DFT results

amorphous SiO$_{2}$ film surface with an areal OH density of 4.1/nm², reaction O-H* + MoCp2H2 → O-MoH(C5H5)2* + H2 (MoCp2H2 = bis(cyclopentadienyl)dihydridomolybdenum), surface cell area 1.45 nm², p = 10 Pa
functional: transition-state theory on ωB97M-V//r²SCAN+rVV10
remark: r2SCAN+rVV10 missed its lab check on sticking probabilities; a higher saddle may lie on the way; one patch of a glass that a learned potential made; the adsorbed and transition states count from slightly different forms of the surface; the reference surface relaxed to a lower form; the slab has a lower form; the surface rearranged as it relaxed
log10 of the net rate per site in s⁻¹ at 150 °C, for this reaction in the absence of competing ones: -4.3
log10 of the net rate per site in s⁻¹ at 250 °C, for this reaction in the absence of competing ones: -2.7
log10 of the net rate per site in s⁻¹ at 350 °C, for this reaction in the absence of competing ones: -2.3
log10 of the net rate per site in s⁻¹ at 450 °C, for this reaction in the absence of competing ones: -2.0

bare W(110), reaction Ru(tmm)(CO)3 → Ru(tmm)(CO)2* + CO* (Ru(tmm)(CO)3 = tricarbonyl(trimethylenemethane)ruthenium) at a full inhibitor layer of butanethiol (bound by BuSH → C4H9* + S* + ½ H2; 2.7 per nm²), 1.48 nm² cell, gas at 10 Pa
functional: transition-state theory on rev-vdW-DF2//r²SCAN+rVV10
remark: not checked against measurements; the inhibitors move aside, over an unknown barrier; the product can fall back, so it assumes a further step that takes 1 s; with estimated vibrations
log10 of the net rate per site in s⁻¹ at 150 °C, for this reaction in the absence of competing ones: -5.7
log10 of the net rate per site in s⁻¹ at 250 °C, for this reaction in the absence of competing ones: -7.8
log10 of the net rate per site in s⁻¹ at 350 °C, for this reaction in the absence of competing ones: -9.2